compound & system & method & remark & result \\
\hline
bare W(110) & reaction Mo(C6H6)2 → C12H11Mo* + H* (by C-H scission) at a full inhibitor layer of butanethiol (bound by BuSH → C4H9S* + ½ H2; 6.1 per nm²), less one molecule per cell,, 1.48 nm² cell, gas at 10 Pa & transition-state theory on r2SCAN+rVV10 & not checked against measurements; from a constrained structure, not a true saddle; the inhibitors move aside, over an unknown barrier; the reference layer relaxed to a lower form; the top may be a constrained point on the way into the layer; with estimated vibrations & log10 of the prefactor of the reaction from the adsorbed state in s⁻¹ (250 °C) 12.1; log10 of the rate constant of the reaction from the adsorbed state in s⁻¹ (250 °C) -1.4; log10 of the reverse rate constant in s⁻¹ (250 °C) 7.2 \\
m-HfO$_{2}$($\bar{1}$11) with surface hydroxyls present as bridging OH (2.3 nm⁻²) and terminal OH (2.3 nm⁻²) & reaction MoF6 → MoF5* + F*, surface cell area 1.31 nm², p = 10 Pa & transition-state theory on r2SCAN+rVV10 & this method missed its lab check on sticking probabilities; a higher saddle may lie on the way; an unconfirmed saddle; from a constrained structure, not a true saddle; includes a rearrangement of the surface; other bonds change too; the adsorbed and transition states count from slightly different forms of the surface; the adsorbed molecule has a nearly broken bond & log10 of the prefactor of the reaction from the adsorbed state in s⁻¹ (250 °C) 13.3; log10 of the rate constant of the reaction from the adsorbed state in s⁻¹ (250 °C) 4.3 \\
bare TiN(100) & reaction [C6H6N]* + ZrCp(NMe2)3 → NMe2* + [C6H6N]Zr(C5H5)(NMe2)2 (ZrCp(NMe2)3 = (cyclopentadienyl)tris(dimethylamido)zirconium) at a full inhibitor layer of aniline (bound by aniline → C6H6N* + ½ H2; 4.5 per nm²), 1.78 nm² cell, gas at 10 Pa & transition-state theory on r2SCAN+rVV10 & not checked against measurements; from a constrained structure, not a true saddle; its electronic state is in doubt; with estimated vibrations & log10 of the prefactor of the reaction from the adsorbed state in s⁻¹ (250 °C) 8.1; log10 of the rate constant of the reaction from the adsorbed state in s⁻¹ (250 °C) -44.1 \\
clean Cu(111) & reaction Ru(EtCp)2 → Ru(EtCp)* + EtCp* (Ru(EtCp)2 = bis(ethylcyclopentadienyl)ruthenium) at a full inhibitor layer of (dimethylamino)dimethyl(octyl)silane (bound by SiMe2(nOct)(NMe2) → SiC12H28N* + ½ H2; 1.3 per nm²), surface cell area 1.48 nm², p = 10 Pa & transition-state theory on r2SCAN+rVV10 & not checked against measurements; a surface atom is drawn up, over an unknown barrier; from a constrained structure, not a true saddle; with estimated vibrations & log10 of the prefactor of the reaction from the adsorbed state in s⁻¹ (250 °C) 13.9; log10 of the rate constant of the reaction from the adsorbed state in s⁻¹ (250 °C) -21.5 \\
clean Ru(0001) & reaction HfCl4 → HfCl3* + Cl* at a full inhibitor layer of CF3C2H4SH (bound by CF3C2H4SH → C3H4SF3* + ½ H2; 5.7 per nm²), surface cell area 1.57 nm², p = 10 Pa & transition-state theory on r2SCAN+rVV10 & not checked against measurements; an inhibitor lifts off the surface, over an unknown barrier; from a constrained structure, not a true saddle; includes a rearrangement of the surface; the inhibitors move aside, over an unknown barrier; the top may be a constrained point on the way into the layer; with estimated vibrations & log10 of the prefactor of the reaction from the adsorbed state in s⁻¹ (250 °C) 12.4; log10 of the rate constant of the reaction from the adsorbed state in s⁻¹ (250 °C) -17.0 \\
non-crystalline RuO$_{2}$ skin on Ru(0001) carrying 3.8 OH groups per nm² (native oxide of ruthenium, modelled) & reaction hexyne → C6H9* + H* (by C-H scission; hexyne = 3-hexyne), surface cell area 1.57 nm², p = 10 Pa & transition-state theory on r2SCAN+rVV10 & this method missed its lab check on sticking probabilities; one patch of a glass that a learned potential made; with estimated vibrations & log10 of the prefactor of the reaction from the adsorbed state in s⁻¹ (250 °C) 13.8; log10 of the rate constant of the reaction from the adsorbed state in s⁻¹ (250 °C) 2.3 \\
a-Al$_{2}$O$_{3}$ with a surface OH coverage of 7.2 per nm² & reaction GeCl4 → GeCl3* + Cl* (with one of the surface's OH pulled off it and onto the Ge, so that the unit has no bond to the surface), surface cell area 1.11 nm², p = 10 Pa & transition-state theory on r2SCAN+rVV10 & this method missed its lab check on sticking probabilities; a lower path may exist; includes a surface proton's move; one patch of a glass that a learned potential made; the saddle may be that of another motion; the slab has a lower form; with estimated vibrations & log10 of the prefactor of the reaction from the adsorbed state in s⁻¹ (250 °C) 12.5; log10 of the rate constant of the reaction from the adsorbed state in s⁻¹ (250 °C) 4.8 \\
clean Mo(110) & reaction MoF6 → MoF5* + F* at a full inhibitor layer of butanethiol (bound by BuSH → C4H9S* + ½ H2; 5.9 per nm²), surface cell area 1.54 nm², p = 10 Pa & transition-state theory on r2SCAN+rVV10 & not checked against measurements; each molecule is taken to wait as the bound ion; from a constrained structure, not a true saddle; the adsorbed precursor is ionized, so this holds only at about one per cell; the inhibitors move aside, over an unknown barrier; the top may be a constrained point on the way into the layer; with estimated vibrations & log10 of the prefactor of the reaction from the adsorbed state in s⁻¹ (400 °C) 12.2; log10 of the rate constant of the reaction from the adsorbed state in s⁻¹ (400 °C) 1.4 \\
amorphous SiO$_{2}$ carrying chemisorbed O-Co(C$_{5}$H$_{5}$)* (from CoCp2 + O-H*, CpH eliminated), 4.1 OH per nm² & reaction Co(C5H5)* + H2 → CoH(C5H5)* + H* (with that H on an atom that held the fragment), surface cell area 1.45 nm², p = 10 Pa & transition-state theory on r2SCAN+rVV10 & not checked against measurements; a spin crossing wasn't calculated; an unconfirmed saddle; one patch of a glass that a learned potential made; the precursor's own reaction is doubtful; the slab has a lower form; with estimated vibrations & log10 of the prefactor of the reaction from the adsorbed state in s⁻¹ (250 °C) 12.1; log10 of the rate constant of the reaction from the adsorbed state in s⁻¹ (250 °C) 1.7 \\
hydroxylated monoclinic ZrO2(-111), with 4.5 bridging OH per nm², carrying the product of O-H* + Ru(EtCp)(NC4H4) → O-Ru(EtCp)* + pyrrole & reaction Ru(EtCp)* + H2 → RuH(EtCp)* + H* (with that H on an atom that held the fragment), surface cell area 1.33 nm², p = 10 Pa & transition-state theory on r2SCAN+rVV10 & not checked against measurements; a barrierless path may exist; the precursor's own reaction is doubtful & log10 of the prefactor of the reaction from the adsorbed state in s⁻¹ (250 °C) 11.7 \\
model native oxide of Mo: a-MoO$_{3}$, 4.1 OH nm⁻² & reaction O-H* + MoO2Cl2 → O-MoO2Cl* + HCl at a full inhibitor layer of ethanol (bound by EtOH + OH* → C2H5O* + H2O; 3.4 per nm²), surface cell area 1.46 nm², p = 10 Pa & transition-state theory on r2SCAN+rVV10 & not checked against measurements; from a constrained structure, not a true saddle; one patch of a glass that a learned potential made; with estimated vibrations & log10 of the prefactor of the reaction from the adsorbed state in s⁻¹ (400 °C) 13.2; log10 of the rate constant of the reaction from the adsorbed state in s⁻¹ (400 °C) 5.8 \\
non-crystalline Si$_{3}$N$_{4}$ with 4.3 surface NH$_{2}$ and 4.3 surface NH per square nanometer & reaction Mo(CO)6 → MoC6O6(NH2)* (in which the surface's Si-N bond parts, with what it took from the surface in brackets) at a full inhibitor layer of octylphosphonic acid (bound by OctPO3H2 + NH2* → PC8H18O3* + NH3; 4.3 per nm²), surface cell area 1.16 nm², p = 10 Pa & transition-state theory on r2SCAN+rVV10 & not checked against measurements; from a constrained structure, not a true saddle; its edge-sharing tetrahedra may be unusually reactive; one patch of a glass that a learned potential made; other bonds change too; the slab has a lower form; with estimated vibrations & log10 of the prefactor of the reaction from the adsorbed state in s⁻¹ (250 °C) 12.2; log10 of the rate constant of the reaction from the adsorbed state in s⁻¹ (250 °C) -64.8 \\
Si$_{0.5}$Ge$_{0.5}$(100):OH,H with OH on Si and H on Ge in each dimer, alternating sides along the row & reaction O-[C3H9Si]* + MoO2Cl2 → O-MoOCl2(O[C3H9Si])* at a full inhibitor layer of (dimethylamino)trimethylsilane (bound by SiMe3(NMe2) + H* → SiC3H9* + C2H7N; 3.3 per nm²), less one molecule per cell,, surface cell area 1.22 nm², p = 10 Pa & transition-state theory on r2SCAN+rVV10 & not checked against measurements; one random arrangement of the alloy; with estimated vibrations & log10 of the prefactor of the reaction from the adsorbed state in s⁻¹ (400 °C) 13.2; log10 of the rate constant of the reaction from the adsorbed state in s⁻¹ (400 °C) -0.2 \\